Calculated properties

Compound; System; Method; Remark; Vacuum-level shift upon adsorption (vs. the adsorbate-free surface) [eV]
dehydrated a-SiO2 surface carrying free OH groups (1.4 per nm²) alongside strained, exposed Si atoms; intact adsorbed MeCHO, adsorption density 0.69 nm⁻²; r2SCAN on r2SCAN+rVV10 geometries; "one small patch, and a learned potential made the glass; the surface is metastable, as it has a lower form; at best metastable, as a reacted form is lower"; -1.05
H-terminated Si(100)-(2×1) (one H per dimer atom); reacted benzaldehyde (turned into C7H7O (with H from the slab, on Si)), adsorption density 0.85 nm⁻²; r2SCAN on r2SCAN+rVV10 geometries; other products may be lower; -0.13
Al2O3(0001) (α phase, fluorinated, bridging F: 15.3 nm⁻²); reacted SiH2 (turned into FH2Si (with F from the slab, on Al)), adsorption density 0.73 nm⁻²; r2SCAN on r2SCAN+rVV10 geometries; other products may be lower; 0.23
amorphous HfO2 with 6.7 OH per nm²; intact adsorbed PhSH, coverage 0.84 per nm²; r2SCAN on r2SCAN+rVV10 geometries; one small patch, and a learned potential made the glass; -0.18